Simulation summary

pristine C54 TiSi₂(001), Cl atom (bonded to Ti of the surface; one of 2 alike) of reacted Cl2 (split into 2 × Cl (on Ti)), coverage 0.64 per nm² by PBEsol ΔSCF on r2SCAN+rVV10 geometries (remark: not checked against measurements; the thin slab distorts; the surface is metastable, as it has a lower form; other products may be lower) -> Cl 2p3/2 binding energy shift relative to Cl bonded to Cl in gas-phase Cl₂, after adding the work function of the adsorbate-free surface -5.94 eV
bare a-InGaZnO₄, Cl atom (bonded to Zr) of intact adsorbed ZrCl4, coverage 0.86 per nm² by PBEsol ΔSCF on r2SCAN+rVV10 geometries (remark: not checked against measurements; one small patch, and a learned potential made the glass) -> chemical shift ΔE_b of the chlorine 2p3/2 binding energy relative to chlorine bonded to zirconium in ZrCl₄ vapour -1.79 eV
clean Si-Co-Si trilayer-terminated CoSi₂(111), Cl atom (in Cl3Hf; bonded to Hf) of reacted HfCl4 (split into Cl3Hf (on Co and Si) and Cl (on Co and Si)), coverage 0.91 per nm² by RPBE ΔSCF on r2SCAN+rVV10 geometries (remark: not checked against measurements; other products may be lower) -> Cl 2p3/2 binding energy plus the adsorbate-free surface's work function minus the 2p3/2 binding energy of Cl bonded to Hf in gaseous HfCl₄ -2.63 eV
clean Si(100)-p(2×2) with buckled dimers, Cl atom (in Cl2Nb; bonded to Nb; one of 2 alike) of reacted NbCl5 (split into Cl2Nb (on Si) and 3 × Cl (on Si)), coverage 0.85 per nm² by PBEsol ΔSCF on r2SCAN+rVV10 geometries (remark: not checked against measurements; other products may be lower; less sure, as electrons probably drifted into a level that the hole pulls down) -> Cl 2p3/2 BE shift (ref. average of the inequivalent Nb-bonded Cl atoms in NbCl₅ gas) -2.05 eV
hydroxylated monoclinic HfO₂(1̄11) surface (2.3 terminal OH/nm², 2.3 bridging OH/nm²), Cl atom (in C3H7Cl2Si; bonded to Si, and to Hf of the surface; one of 2 alike) of the adsorbed product of the step O-H* + Si(nPr)Cl3 → O-Si(nPr)Cl2* + HCl, coverage 0.76 per nm² by r2SCAN ΔSCF on r2SCAN+rVV10 geometries (remark: not checked against measurements; the product may have lower forms) -> core-level Cl 2p3/2 binding-energy shift (relative to Cl bonded to Si in gaseous Si(nPr)Cl3) -2.15 eV, initial-state part of the Cl 2p3/2 shift (relative to Cl bonded to Si in gaseous Si(nPr)Cl3) -0.65 eV, final-state (screening) part of the Cl 2p3/2 shift (relative to Cl bonded to Si in gaseous Si(nPr)Cl3) -1.50 eV
uncovered (111) face of rhodium, Cl atom (bonded to Si; one of 2 alike) of intact adsorbed Si2Cl6, coverage 1.01 per nm² by r2SCAN ΔSCF on r2SCAN+rVV10 geometries (remark: not checked against measurements; at best metastable, as a reacted form is lower; a charge-transfer final state, so the main line may lie higher) -> Cl 2p3/2 binding energy plus the adsorbate-free surface's work function minus the 2p3/2 binding energy of Cl bonded to Si in gaseous Si₂Cl₆ -1.52 eV, final-state relaxation contribution to the Cl 2p3/2 chemical shift from chlorine bonded to silicon in the free Si₂Cl₆ molecule, vacuum-referenced by adding the adsorbate-free surface's work function -2.02 eV
TiN(111) with a mixed O/OH termination (O:OH = 2:1) filling all sites of the next N layer, Cl atom (bonded to Ti of the surface) of reacted ClF3 (split into Cl (on Ti), 2 × F (on Ti) and HF (with H from the slab, with no bond to the surface)), coverage 1.08 per nm² by r2SCAN ΔSCF on r2SCAN+rVV10 geometries (remark: not checked against measurements; an idealized termination; other products may be lower) -> ΔBE(Cl 2p3/2) vs. Cl bonded to 3 F in gas-phase ClF₃, after adding the work function Φ of the adsorbate-free surface -11.50 eV, chlorine 2p3/2 chemical shift (initial-state part, relative to chlorine bonded to 3 F in ClF₃ vapour, after adding the work function of the surface without adsorbates) -8.39 eV, core-hole relaxation component of the chlorine 2p3/2 binding energy shift relative to Cl bonded to 3 F in an isolated ClF₃ molecule, vacuum-aligned by adding the work function of the adsorbate-free slab -3.11 eV
pristine RuAl(110), Cl atom (bonded to Al and 2 Ru of the surface) of reacted AlCl3 (split into AlCl2 (on Ru) and Cl (on Al and Ru)), coverage 1.00 per nm² by r2SCAN ΔSCF on r2SCAN+rVV10 geometries (remark: not checked against measurements; other products may be lower) -> Cl 2p3/2 binding energy plus the adsorbate-free surface's work function minus the 2p3/2 binding energy of Cl bonded to Al in gaseous AlCl₃ -2.84 eV, Cl 2p3/2 XPS shift due to initial-state effects, relative to Al-bound Cl in AlCl₃ vapor, after adding the work function of the surface without adsorbate 0.60 eV, final-state relaxation contribution to the Cl 2p3/2 chemical shift from chlorine bonded to aluminum in the free AlCl₃ molecule, vacuum-referenced by adding the adsorbate-free surface's work function -3.44 eV
bare anatase TiO2(101), Cl atom (in Cl3MoO; bonded to Mo; Cl-Mo 2.25 Å) of reacted MoOCl4 (split into Cl3MoO (on O and Ti) and Cl (on Ti)), coverage 0.86 per nm² by PBEsol ΔSCF on r2SCAN+rVV10 geometries (remark: not checked against measurements; other products may be lower) -> chemical shift ΔE_b of the chlorine 2p3/2 binding energy relative to chlorine bonded to molybdenum in MoOCl₄ vapour -1.43 eV
uncovered (110) face of molybdenum, Cl atom (bonded to 3 Mo of the surface) of the adsorbed product of the step TiCl4 → TiCl3* + Cl*, coverage 0.89 per nm² by RPBE ΔSCF on r2SCAN+rVV10 geometries (remark: not checked against measurements; the product may have lower forms) -> Cl 2p3/2 binding energy plus the adsorbate-free surface's work function minus the 2p3/2 binding energy of Cl bonded to Ti in gaseous TiCl₄ -2.06 eV
α-cristobalite SiO2(101) with 4.9 single silanols per nm², Cl atom (bonded to Hf; accepting an H bond from O; Cl-Hf 2.41 Å; one of 2 alike) of intact adsorbed HfCl4, coverage 0.61 per nm² by PBEsol ΔSCF on r2SCAN+rVV10 geometries (remark: not checked against measurements) -> chemical shift ΔE_b of the chlorine 2p3/2 binding energy relative to chlorine bonded to hafnium in HfCl₄ vapour -1.73 eV
surface-hydroxylated (0001) α-Al₂O₃ (areal density of bridging OH = 15.3 nm⁻²), Cl atom (bonded to Si; accepting an H bond from O; one of 2 alike) of intact adsorbed SiCl2, coverage 0.73 per nm² by HSE06 ΔSCF on r2SCAN+rVV10 geometries (remark: not checked against measurements) -> chemical shift ΔE_b of the chlorine 2p3/2 binding energy relative to chlorine bonded to silicon in SiCl₂ vapour -2.96 eV
(0001) face of wurtzite-structure ZnO after hydroxylation, carrying 5.6 OH bridges per nm², Cl atom (in Cl3Zr; bonded to Zr) of the adsorbed product of the step O-H* + ZrCl4 → O-ZrCl3* + HCl, coverage 0.92 per nm² by PBEsol ΔSCF on r2SCAN+rVV10 geometries (remark: not checked against measurements; the slab has an unscreened polarization field; the product may have lower forms) -> chemical shift ΔE_b of the chlorine 2p3/2 binding energy relative to chlorine bonded to zirconium in ZrCl₄ vapour -4.16 eV
uncovered (111) face of copper, Cl atom (bonded to 3 Cu of the surface; one of 3 alike) of reacted AsCl3 (split into As (on Cu) and 3 × Cl (on Cu)), coverage 1.14 per nm² by r2SCAN ΔSCF on r2SCAN+rVV10 geometries (remark: not checked against measurements; other products may be lower) -> Cl 2p3/2 binding energy plus the adsorbate-free surface's work function minus the 2p3/2 binding energy of Cl bonded to As in gaseous AsCl₃ -2.87 eV, Cl 2p3/2 XPS shift due to initial-state effects, relative to As-bound Cl in AsCl₃ vapor, after adding the work function of the surface without adsorbate -0.10 eV, final-state relaxation contribution to the Cl 2p3/2 chemical shift from chlorine bonded to arsenic in the free AsCl₃ molecule, vacuum-referenced by adding the adsorbate-free surface's work function -2.77 eV
uncovered (0001) face of ruthenium, Cl atom (in Cl2Si; bonded to Si) of reacted Si2Cl6 (split into ClSi (on Ru), 3 × Cl (on Ru) and Cl2Si (on Ru)), coverage 0.99 per nm² by r2SCAN ΔSCF on r2SCAN+rVV10 geometries (remark: not checked against measurements; other products may be lower) -> Cl 2p3/2 binding energy plus the adsorbate-free surface's work function minus the 2p3/2 binding energy of Cl bonded to Si in gaseous Si₂Cl₆ -2.35 eV, Cl 2p3/2 XPS shift due to initial-state effects, relative to Si-bound Cl in Si₂Cl₆ vapor, after adding the work function of the surface without adsorbate -0.22 eV, final-state relaxation contribution to the Cl 2p3/2 chemical shift from chlorine bonded to silicon in the free Si₂Cl₆ molecule, vacuum-referenced by adding the adsorbate-free surface's work function -2.13 eV
amorphous Si₃N₄ (NH₂: 4.3 nm⁻², NH: 4.3 nm⁻²), Cl atom (bonded to Cl, and to N of the surface) of intact adsorbed Cl2, coverage 0.86 per nm² by PBEsol ΔSCF on r2SCAN+rVV10 geometries (remark: not checked against measurements; one small patch, and a learned potential made the glass; the surface is metastable, as it has a lower form; less sure, as electrons probably drifted into a level that the hole pulls down) -> Cl 2p3/2 core-level shift with respect to Cl bound to another Cl in gaseous Cl₂ -4.32 eV
4H-SiC(0001) surface functionalized with one OH at each top-layer Si site, Cl atom (in ClMoO2; bonded to Mo) of the adsorbed product of the step O-H* + MoO2Cl2 → O-MoO2Cl* + HCl, coverage 1.02 per nm² by PBEsol ΔSCF on r2SCAN+rVV10 geometries (remark: not checked against measurements; an idealized termination; the product may have lower forms) -> chemical shift ΔE_b of the chlorine 2p3/2 binding energy relative to chlorine bonded to molybdenum in MoO₂Cl₂ vapour -3.19 eV
hydroxylated MgO(111) (13.1 bridging OH/nm²), Cl atom (bonded to Al; accepting an H bond from O; one of 3 alike) of intact adsorbed AlCl3, coverage 1.09 per nm² by PBEsol ΔSCF on r2SCAN+rVV10 geometries (remark: not checked against measurements) -> chemical shift ΔE_b of the chlorine 2p3/2 binding energy relative to chlorine bonded to aluminum in AlCl₃ vapour -5.81 eV
pristine AlN(101̄0), Cl atom (bonded to Mo) of intact adsorbed MoO2Cl2, coverage 1.08 per nm² by HSE06 ΔSCF on r2SCAN+rVV10 geometries (remark: not checked against measurements; partly dissociated, with a bond stretched by over 18%; at best metastable, as a reacted form is lower; less sure, as electrons probably drifted into a level that the hole pulls down) -> chemical shift ΔE_b of the chlorine 2p3/2 binding energy relative to chlorine bonded to molybdenum in MoO₂Cl₂ vapour -2.39 eV
uncovered (0001) face of cobalt, Cl atom (in Cl3MoO; bonded to Mo, and to Co of the surface; one of 2 alike) of the adsorbed product of the step MoOCl4 → MoOCl3* + Cl*, coverage 1.19 per nm² by PBEsol ΔSCF on r2SCAN+rVV10 geometries (remark: not checked against measurements; the product may have lower forms) -> Cl 2p3/2 binding energy plus the adsorbate-free surface's work function minus the 2p3/2 binding energy of Cl bonded to Mo in gaseous MoOCl₄ -2.14 eV
clean (010)-oriented NiSi surface (Pnma convention, b shorter than a and c), Cl atom (bonded to Si of the surface) of reacted WOCl4 (split into Cl3OW (on Ni and Si) and Cl (on Si)), coverage 0.89 per nm² by RPBE ΔSCF on r2SCAN+rVV10 geometries (remark: not checked against measurements; the thin slab distorts; the surface is metastable, as it has a lower form; other products may be lower) -> Cl 2p3/2 binding energy plus the adsorbate-free surface's work function minus the 2p3/2 binding energy of Cl bonded to W in gaseous WOCl₄ -2.90 eV
uncovered (110) face of tungsten, Cl atom (bonded to 3 W of the surface) of reacted AlMe2Cl (split into C2H6Al (on W) and Cl (on W)), coverage 0.88 per nm² by r2SCAN ΔSCF on r2SCAN+rVV10 geometries (remark: not checked against measurements; other products may be lower) -> core-level Cl 2p3/2 binding-energy shift (relative to Cl bonded to Al in gaseous AlMe2Cl, after adding the adsorbate-free surface's work function) -0.78 eV, initial-state part of the Cl 2p3/2 shift (relative to Cl bonded to Al in gaseous AlMe2Cl, after adding the adsorbate-free surface's work function) 2.64 eV, final-state (screening) part of the Cl 2p3/2 shift (relative to Cl bonded to Al in gaseous AlMe2Cl, after adding the adsorbate-free surface's work function) -3.42 eV
Ir(111) with a quarter monolayer of O adsorbed at fcc hollows in a (2×2) pattern, Cl atom (in Cl4Ta; bonded to Ta) of reacted TaCl5 (split into Cl4Ta (on Ir and O) and Cl (on Ir)), coverage 0.98 per nm² by PBEsol ΔSCF on r2SCAN+rVV10 geometries (remark: not checked against measurements; other products may be lower) -> Cl 2p3/2 BE shift (adsorbate-free surface's work function added, ref. average of the inequivalent Ta-bonded Cl atoms in TaCl₅ gas) -2.19 eV
Si0.5Ge0.5(100)-(2×1), with one H on each dimer atom, Cl atom (in Cl3Hf; bonded to Hf; one of 3 alike) of the adsorbed product of the step Si-H* + HfCl4 → Si-HfCl3* + HCl, coverage 0.82 per nm² by r2SCAN ΔSCF on r2SCAN+rVV10 geometries (remark: not checked against measurements; one random arrangement of the alloy; the product may have lower forms) -> chemical shift ΔE_b of the chlorine 2p3/2 binding energy relative to chlorine bonded to hafnium in HfCl₄ vapour -1.81 eV, Cl 2p3/2 BE shift, initial-state part (reference: Cl bonded to Hf in gas-phase HfCl₄) -0.19 eV, final-state term of ΔBE(Cl 2p3/2) vs. gas-phase HfCl₄ (reference Cl bonded to Hf) -1.62 eV